YPt3P (space group Pm), neutral Pt vacancy (9-fold site), 30-atom cell, from the pure elements
functional: GGA-PBEsol
formation energy: 1.8 eV

Hf2ZrRh (space group P4/mmm), neutral Hf-on-Rh antisite, 32-atom cell, from the pure elements
functional: HSE
remark: doubtful: it includes the strain energy of another functional's geometry
formation energy: 3.6 eV